Simulation summary

| Crystal | Space group | System | Method | Remark | Result |
|---|---|---|---|---|---|
| pristine Ru(0001) | - | band of the scissor of CH2 bonded to C and Zn (one mode per cell) at the reacting site after the step ZnEt2 → ZnEt* + Et*, A_cell = 1.0 nm² | rev-vdW-DF2 | such values missed their lab check in r2SCAN+rVV10; the product may have lower forms | harmonic wavenumber 1396 cm⁻¹ |
| niobium disilicide (NbSi2) | P6_222 | iridium diffusion via vacancies, on the Nb sublattice, in a pair with one Nb vacancy | optB86b-vdW on r²SCAN geometries | the same calculation in r2SCAN missed its lab check; an upper bound | Ea for diffusion at constant cv 4.44 eV |
| amorphous GaZnO_x (Ga/Zn = 1/5) | - | O atom (bonded to 2 Ga and 2 Zn; 3.45 Å from the defect) at interstitial H (charge -1; as H on metal; nearest metals Zn at 1.7 Å, Zn at 1.8 Å, Zn at 2.9 Å, Zn at 3.0 Å and Ga at 3.1 Å) | LAK on r²SCAN geometries | such values missed their lab check; a learned potential made the glass; usually not the lowest form at this charge | C_Q(¹⁷O) 3.80 MHz |
| Cl loss from adsorbed Al(CH3)2Cl to give Al(CH3)2* and Cl* on the Al/Ir termination of IrAl(110) after preadsorption of 7.8 CH3/nm² | - | lateral cell area: 1.02 nm² | harmonic transition-state theory on optB88-vdW//rev-vdW-DF2 | the same calculation in rev-vdW-DF2 missed its lab check on clean surfaces' barriers; the surface itself rearranges; the layer rearranges into a higher form than its reference, and a lower one may exist; may be too fast, as any rise to the separated fragments isn't counted | 200 °C forward rate constant, log10(k/s⁻¹) -15.8; 300 °C forward rate constant, log10(k/s⁻¹) -11.2; 400 °C forward rate constant, log10(k/s⁻¹) -8.0; log₁₀ of the reaction probability per gas-surface collision at 300 °C, without blocking by the layer -22.9 |